First-principles data

Calculations on cubic PtIrHfMg (space group F-43m) with DFT-r2SCAN yield an interband ε2 (0.5 eV) of 106, an interband ε2 (0.75 eV) of 60, an interband ε2 (1 eV) of 24, an interband ε2 (1.25 eV) of 13, an interband ε2 (1.5 eV) of 11 and an interband ε2 (2 eV) of 6.7.

Calculations on tetragonal GaAuAg<sub>2</sub> (space group P4/mmm) with DFT-r2SCAN yield an interband ε2 (3 eV) of 5.1 and an interband ε2 (5 eV) of 4.6.

With r2SCAN+rVV10, we obtain for monoclinic RhTe<sub>2</sub>S<sub>6</sub> (space group C2/m) an interband ε2 (3 eV) of 15 and an interband ε2 (5 eV) of 11.

With DFT-r2SCAN, we obtain for Pt2Zn3 (space group Fdd2) an interband ε2 (3 eV) of 14 and an interband ε2 (5 eV) of 8.5.

Calculations on monoclinic PtBaBr<sub>5</sub> (space group C2/c) with r2SCAN+rVV10 yield an interband ε2 (0.5 eV) of 0.06, an interband ε2 (0.75 eV) of 0.22, an interband ε2 (1 eV) of 0.42, an interband ε2 (1.25 eV) of 0.51, an interband ε2 (1.5 eV) of 0.57 and an interband ε2 (2 eV) of 0.92.

Calculations on tetragonal SnCaP (space group P4/nmm) with r2SCAN+rVV10 yield an interband ε2 (3 eV) of 8.8 and an interband ε2 (5 eV) of 9.9.

Calculations on Mg3Ag2 (space group I4/mmm) with DFT-r2SCAN yield an interband ε2 (3 eV) of 5.4 and an interband ε2 (5 eV) of 1.4.

Calculations on cubic RuFeZrSc (space group F-43m) with DFT-r2SCAN yield an interband ε2 (3 eV) of 22 and an interband ε2 (5 eV) of 11.

Calculations on tetragonal Sn<sub>2</sub>Cu<sub>6</sub>Ba (space group P4/mmm) with DFT-r2SCAN yield an interband ε2 (3 eV) of 7.7 and an interband ε2 (5 eV) of 5.5.

Calculations on hexagonal CuZrMg<sub>14</sub> (space group P-6m2) with DFT-r2SCAN yield an interband ε2 (0.5 eV) of 128, an interband ε2 (0.75 eV) of 94, an interband ε2 (1 eV) of 76, an interband ε2 (1.25 eV) of 50, an interband ε2 (1.5 eV) of 35 and an interband ε2 (2 eV) of 18.

With DFT-r2SCAN, we obtain for hexagonal PdHf<sub>2</sub>P<sub>2</sub> (space group P6<sub>3</sub>/mmc) an interband ε2 (0.5 eV) of 44, an interband ε2 (0.75 eV) of 37, an interband ε2 (1 eV) of 33, an interband ε2 (1.25 eV) of 30, an interband ε2 (1.5 eV) of 27 and an interband ε2 (2 eV) of 19.

With DFT-r2SCAN, we obtain for trigonal Rh<sub>2</sub>Co (space group P-3m1) an interband ε2 (3 eV) of 17 and an interband ε2 (5 eV) of 4.6.

With DFT-r2SCAN, we obtain for monoclinic Cu<sub>2</sub>Ca<sub>3</sub>Ge<sub>4</sub> (space group C2/m) an interband ε2 (3 eV) of 16 and an interband ε2 (5 eV) of 6.6.

With DFT-r2SCAN, we obtain for orthorhombic Pd<sub>2</sub>SrP (space group Pnma) an interband ε2 (0.5 eV) of 28, an interband ε2 (0.75 eV) of 23, an interband ε2 (1 eV) of 14, an interband ε2 (1.25 eV) of 11, an interband ε2 (1.5 eV) of 11 and an interband ε2 (2 eV) of 14.

With DFT-r2SCAN, we obtain for orthorhombic Sn<sub>4</sub>Ni<sub>4</sub>La<sub>3</sub> (space group Immm) an interband ε2 (0.5 eV) of 61, an interband ε2 (0.75 eV) of 40, an interband ε2 (1 eV) of 23, an interband ε2 (1.25 eV) of 18, an interband ε2 (1.5 eV) of 17 and an interband ε2 (2 eV) of 11.

Calculations on Ca2MgPtAl3Ge2 (space group Amm2) with DFT-r2SCAN yield an interband ε2 (0.5 eV) of 9.6, an interband ε2 (0.75 eV) of 12, an interband ε2 (1 eV) of 9.6, an interband ε2 (1.25 eV) of 14, an interband ε2 (1.5 eV) of 21 and an interband ε2 (2 eV) of 27.

With DFT-r2SCAN, we obtain for tetragonal Ni<sub>9</sub>TiSi<sub>2</sub> (space group P4/mmm) an interband ε2 (3 eV) of 14 and an interband ε2 (5 eV) of 8.7.

Calculations on La2RhTe (space group P21/m) with r2SCAN+rVV10 yield an interband ε2 (3 eV) of 14 and an interband ε2 (5 eV) of 10.

Calculations on rhombohedral Au<sub>12</sub>Pd<sub>5</sub>Sr<sub>2</sub> (space group R-3m) with DFT-r2SCAN yield an interband ε2 (3 eV) of 12 and an interband ε2 (5 eV) of 4.3.

Calculations on orthorhombic ZnAu<sub>2</sub>Ag (space group Cmmm) with DFT-r2SCAN yield an interband ε2 (3 eV) of 7.7 and an interband ε2 (5 eV) of 4.1.

Calculations on tetragonal PdMg<sub>4</sub> (space group I4<sub>1</sub>/a) with DFT-r2SCAN yield an interband ε2 (3 eV) of 3.1 and an interband ε2 (5 eV) of 1.7.

Calculations on tetragonal W<sub>3</sub>B<sub>2</sub> (space group P4/mbm) with DFT-r2SCAN yield an interband ε2 (3 eV) of 13 and an interband ε2 (5 eV) of 13.

With DFT-r2SCAN, we obtain for tetragonal ZrY<sub>2</sub>N<sub>3</sub> (space group I4/mmm) an interband ε2 (3 eV) of 2.8 and an interband ε2 (5 eV) of 4.9.

With DFT-r2SCAN, we obtain for tetragonal Ga<sub>2</sub>Cu<sub>4</sub>Ba (space group I4/mcm) an interband ε2 (3 eV) of 12 and an interband ε2 (5 eV) of 5.4.

With DFT-r2SCAN, we obtain for tetragonal Co<sub>2</sub>KS<sub>2</sub> (space group I4/mmm) an interband ε2 (3 eV) of 2.2 and an interband ε2 (5 eV) of 6.1.

Calculations on orthorhombic Co<sub>3</sub>Ta<sub>2</sub> (space group Fdd2) with DFT-r2SCAN yield an interband ε2 (3 eV) of 21 and an interband ε2 (5 eV) of 13.

With DFT-r2SCAN, we obtain for cubic SnCuIrSc (space group F-43m) an interband ε2 (3 eV) of 14 and an interband ε2 (5 eV) of 14.

With r2SCAN+rVV10, we obtain for rhombohedral BiSb<sub>2</sub>Te<sub>4</sub> (space group R-3m) an interband ε2 (3 eV) of 9.3 and an interband ε2 (5 eV) of 2.1.

With r2SCAN+U, we obtain for Mn2Cm2O7 (space group Fd-3m) an interband ε2 (3 eV) of 3.5 and an interband ε2 (5 eV) of 5.3.

With DFT-r2SCAN, we obtain for orthorhombic Zn<sub>2</sub>RuY (space group Pnma) an interband ε2 (0.5 eV) of 77, an interband ε2 (0.75 eV) of 42, an interband ε2 (1 eV) of 40, an interband ε2 (1.25 eV) of 38, an interband ε2 (1.5 eV) of 27 and an interband ε2 (2 eV) of 19.

With DFT-r2SCAN, we obtain for trigonal SnHf<sub>3</sub>CN (space group P-3m1) an interband ε2 (3 eV) of 14 and an interband ε2 (5 eV) of 8.2.

Calculations on tetragonal Rh<sub>2</sub>HfSc (space group P4/mmm) with DFT-r2SCAN yield an interband ε2 (0.5 eV) of 55, an interband ε2 (0.75 eV) of 26, an interband ε2 (1 eV) of 14, an interband ε2 (1.25 eV) of 11, an interband ε2 (1.5 eV) of 12 and an interband ε2 (2 eV) of 9.4.